First-principles data

formula & space group & functional & mass density [g/cm3] & energy relative to the most stable decomposition products [meV atom⁻¹] & cohesive energy [eV per atom] \\
\hline
Ca2Sb2Sr & P-3m1 & r2SCAN+rVV10 & 3.80 & -13 & 3.64 \\